First-principles data

compound & space group & case & theory & N↑ − N↓ in the atom's Voronoi cell [electrons] \\
\hline
diamond cubic Si & Fd-3m & interstitial Be, charge +1, spin 1/2, about D3d symmetry, nucleus: Si with 4 Si at 2.35 to 2.36 Å, 5.92 Å from the atom with the most spin, mean of 2 alike & PBEsol on HSE06 geometries & 0.008 \\
monoclinic hafnium(IV) oxide & - & tungsten atom occupying a hafnium lattice site next to an yttrium atom occupying a hafnium lattice site ($\mathrm{W_{Hf}}$–$\mathrm{Y_{Hf}}$), charge 0, spin 1/2, about C1 symmetry, nucleus: O with 1 W at 1.93 Å and 2 Hf at 2.16 to 2.17 Å, 1.93 Å from the atom with the most spin & r2SCAN on HSE06 geometries & 0.029 \\